First-principles data

OH-terminated hexagonal La$_{2}$O$_{3}$(0001) at a coverage of 10.0 OH nm⁻², reaction [C6H6N]* + Ru(EtCp)2 → EtCp* + [C6H6N]Ru(EtCp) (Ru(EtCp)2 = bis(ethylcyclopentadienyl)ruthenium) at a full inhibitor layer of aniline (bound by aniline + OH* → C6H6N* + H2O; 3.3 per nm²), less one molecule per cell,, in-plane cell area 1.20 nm² / HSE06-D3(BJ)//r²SCAN+rVV10 (remark: not checked against measurements; from a constrained structure, not a true saddle; the constraint may raise the top; the slab has a lower form; the surface has many forms, and lower ones may exist; the true top may be higher) / transition-state energy (relative to the separated reactants): 3.41 eV / activation barrier (from the adsorbed state): 4.47 eV
clean Cu(111) versus clean amorphous HfO$_{2}$, initial uptake of methoxo(methyl)bis(methylcyclopentadienyl)hafnium with no inhibitor, precursor pressure of 10 Pa / transition-state theory on rev-vdW-DF2//r²SCAN+rVV10 (no better than guessing on published processes) (remark: this method missed its lab check on sticking probabilities; first steps on ideal surfaces, not a film's selectivity; one patch of a glass that a learned potential made; the limits are for a further step that takes 1 s or no time; this approach missed its lab check on selectivity; uptake on Cu(111) may be too high; uptake on bare HfO2 may be too high) / lower limit of log10 of the uptake rate on Cu(111) over that on bare HfO2 (150 °C): -11.7 / lower limit of log10 of the uptake rate on Cu(111) over that on bare HfO2 (250 °C): -10.9 / lower limit of log10 of the uptake rate on Cu(111) over that on bare HfO2 (350 °C): -10.3 / upper limit of log10 of the uptake rate on Cu(111) over that on bare HfO2 (150 °C): -3.4 / upper limit of log10 of the uptake rate on Cu(111) over that on bare HfO2 (250 °C): -4.2 / upper limit of log10 of the uptake rate on Cu(111) over that on bare HfO2 (350 °C): -1.9
clean C54-TiSi$_{2}$(001) surface, tetrakis(dimethylamido)hafnium adsorbed on a full inhibitor layer of 3-hexyne (bound by hexyne → C6H9* + H*; 2.6 per nm²), less one molecule per cell,, 1.57 nm² slab cell, gas phase at 10 Pa / transition-state theory on rev-vdW-DF2//r²SCAN+rVV10 (remark: not checked against measurements; the slab has a lower form; with estimated vibrations) / log10 of the equilibrium fractional coverage by the intact molecule, ignoring reactions (250 °C): -3.8
OCH$_{3}$-functionalized α-cristobalite SiO$_{2}$(101) (4.9 groups nm⁻²), reaction OMe* + HfCl4 → Cl* + HfCl3(OMe), in-plane cell area 1.63 nm² / r²SCAN+rVV10 (remark: this method missed its lab check on barriers) / activation barrier (from the adsorbed state): 1.39 eV / transition-state energy (relative to the separated reactants): 0.32 eV